DFT results

According to DFT-r2SCAN, V(Be)⁰ in tetragonal Fe₂BeSi (I4/mmm) (μ_Be at the Be-rich limit) has an unrelaxed formation energy E_f of 1.34 eV and a change in net magnetisation of 0.0 μB. At the r2SCAN with HSE06 band edges level, Agᵢ in orthorhombic Ag₂GeO₃ (P2₁2₁2₁) (in equilibrium with the competing phases the host would decompose into) shows a midgap formation energy of 1.06 eV. At the r2SCAN with HSE06 band edges level, Sr(Ag) in monoclinic Ag₂Ti₄O₉ (C2/m) (atomic position 4i: 0.06, 0, 0.16) (remark: further charges may be stable) shows a ZPL position for hole capture by a center of charge 0 of 2.75 eV, a lattice relaxation energy for hole capture by the 0 charge state of 0.65 eV, a mean phonon energy E_ph for capture of a hole by the 0 charge state of 80 meV, a S (Huang–Rhys, lower bound) for h⁺ capture at q = 0 of 8.2, a classical barrier height E_b for nonradiative h⁺ capture at q = 0 of 1.68 eV and an emission peak energy for radiative hole capture in charge state 0 of 2.09 eV. According to DFT-HSE06, N on O's site in InGaO3 (R-3) (remark: further charges may be stable) has an ε(0/−1) − E_v of 2.16 eV and an E_c − ε(0/−1) of 1.26 eV.